monoclinic SnGe2SiO8 (C2/m), +1% (001) biaxial strain, out-of-plane dimension fixed; rigid-ion Morse (force field); energy relative to the unstrained cell 3.830 meV/atom; mean in-plane stress, positive in tension 6.169 GPa
rhombohedral Mo2N (dimolybdenum nitride) (R-3m), biaxial ε∥ = -0.75%, (0001) plane; PET-OMat-S (machine-learned potential); energy relative to the unstrained cell 1.734 meV/atom; mean in-plane stress, positive in tension -3.020 GPa
trigonal WMoSe3Te (P3m1), uniaxial strain ε = -2.25% along [1-100]; PET-OMat-S+D3(BJ) (machine-learned potential); energy relative to the unstrained cell 5.308 meV/atom; uniaxial stress, positive in tension -3.643 GPa
trigonal tungsten molybdenum carbide WMoC (P3m1), -4.5% strain along the [1-100] axis, no transverse cell relaxation; PET-OMat-S (machine-learned potential); energy relative to the unstrained cell 41.17 meV/atom; uniaxial stress, positive in tension -23.92 GPa
hcp iridium, biaxial ε∥ = -3%, (0001) plane; GFN1-xTB (tight binding); energy relative to the unstrained cell 27.26 meV/atom; mean in-plane stress, positive in tension -10.44 GPa
cubic intermetallic YHg (Pm-3m), +2% (001) biaxial strain, out-of-plane dimension fixed; PET-OMat-S (machine-learned potential); energy relative to the unstrained cell 8.538 meV/atom; mean in-plane stress, positive in tension 2.537 GPa
rock salt tin antimonide (Fm-3m), +2% strain along the [111] axis, no transverse cell relaxation; LDA; energy relative to the unstrained cell 2.817 meV/atom; uniaxial stress, positive in tension 1.535 GPa
orthorhombic cesium rubidium chloride Cs3RbCl4 (Cmmm), biaxial ε∥ = +1%, (001) plane; PET-OMat-S (machine-learned potential); energy relative to the unstrained cell 0.830 meV/atom; mean in-plane stress, positive in tension 0.363 GPa